HSE06 on r2SCAN+rVV10 geometries gives the 180° domain wall on (010) in polar orthorhombic (Pca21) HfO2 (with the tetragonal pattern kept and the polar layers in register, at +1% biaxial strain across the polar axis) (remark: not checked against measurements) an areal energy density of the domain wall of 315.1 mJ/m² and a barrier for the whole wall to move one step, with oxygen staying in its cation tetrahedron of 93.2 mJ/m².

HSE06 on r2SCAN+rVV10 geometries predicts that an (010)-oriented 180° domain boundary in polar orthorhombic ZrO2, space group Pca2_1 (locally Pbca wall with reversed tetragonal pattern and polar layers in register, biaxial strain -2% across the polar axis) (remark: not checked against measurements) has an areal energy density of the domain wall of -42.1 mJ/m² and a wall-migration energy barrier for a single step of the entire wall, with O moving across the cation plane of 196.2 mJ/m².

DFT (PBEsol) predicts that an (110)-oriented 180° domain boundary in polar orthorhombic Hf0.5Zr0.5O2, space group Pca2_1 (a twin that exchanges a and b, by the operation (b,-a,-c), cations ordered in planes that alternate along c) (remark: not checked against measurements; the cell's two walls differ) has an areal energy density of the domain wall of 498.5 mJ/m² and a barrier for the whole wall to move one step, with oxygen staying in its cation tetrahedron of 91.0 mJ/m².

DFT (r2SCAN) predicts that the 180° domain wall on (11-20) in wurtzite AlN (the armchair inversion boundary, at +5% biaxial strain across the polar axis) (remark: not checked against measurements) has an areal energy density of the domain wall of 217.7 mJ/m², a domain-wall motion barrier per unit wall area of 175.6 mJ/m² and a polarization change from one side of the DW to the other of 223.0 μC/cm2.

r2SCAN+rVV10 gives the 180° domain wall on (21-30) in wurtzite BeO (an IDB* with a kink every 2½ cells, whose step moves those kinks, at +4% biaxial strain across the polar axis) (remark: not checked against measurements) an areal energy density of the domain wall of 216.3 mJ/m², a domain-wall motion barrier per unit wall area of 162.0 mJ/m², a depinning field for rigid motion of the whole domain wall at 0 K of 29 MV/cm and a polarization change from one side of the DW to the other of 227.7 μC/cm2.

r2SCAN+rVV10 predicts that the 180° domain boundary on (31-40) in wurtzite GaN (IDB* structure, kink-kink separation 3.5 cells, kink-mediated wall motion using the existing kinks, ε_biax = +2% (⊥ polar axis)) (remark: not checked against measurements) has an areal energy density of the domain wall of 337 mJ/m², a domain-wall motion barrier per unit wall area of 132.2 mJ/m², a depinning field for rigid motion of the whole domain wall at 0 K of 24 MV/cm and a polarization change from one side of the DW to the other of 253.5 μC/cm2.

LDA on r2SCAN+rVV10 geometries gives the 180° domain wall on (10-10) in wurtzite ZnS (the zigzag inversion boundary IDB*, at -4% biaxial strain across the polar axis) (remark: not checked against measurements) an areal energy density of the domain wall of 235.7 mJ/m² and a domain-wall motion barrier per unit wall area of 388.9 mJ/m².

HSE06 on r2SCAN+rVV10 geometries gives an (100)-oriented 180° domain boundary in polar orthorhombic Zr0.75Hf0.25O2, space group Pca2_1 (with the tetragonal pattern kept and the polar layers shifted by half a cell, cations ordered with one Hf in each 12-atom cell) (remark: not checked against measurements; the cell's two walls may interact) an areal energy density of the domain wall of 329.4 mJ/m² and a barrier for the whole wall to move one step, with oxygen staying in its cation tetrahedron of 1.9 mJ/m².

DFT (r2SCAN) gives the 180° domain wall on (10-10) in wurtzite BN (the zigzag inversion boundary IDB*) (remark: not checked against measurements) an areal energy density of the domain wall of 812.7 mJ/m² and a polarization change from one side of the DW to the other of 425.5 μC/cm2.

DFT (PBEsol) gives the 180° domain boundary on (10-10) in wurtzite MgS (IDB* zigzag inversion domain boundary, -3% biaxial strain perpendicular to the c axis) (remark: not checked against measurements) an areal energy density of the domain wall of 101.5 mJ/m², a domain-wall motion barrier per unit wall area of 250.9 mJ/m² and a polarization change from one side of the DW to the other of 122.0 μC/cm2.

DFT (r2SCAN) predicts that the (110)-oriented 180° domain wall in tetragonal KNbO3 (-1% epitaxial strain, polar axis along the film normal) (remark: not checked against measurements) has an areal energy density of the domain wall of 22.3 mJ/m² and a polarization change from one side of the DW to the other of 99.1 μC/cm2.

DFT (r2SCAN) predicts that the 180° domain wall on (10-10) in wurtzite AlP (the zigzag inversion boundary IDB*) (remark: not checked against measurements) has an areal energy density of the domain wall of 201.2 mJ/m², a domain-wall motion barrier per unit wall area of 453.9 mJ/m² and a polarization change from one side of the DW to the other of 183.9 μC/cm2.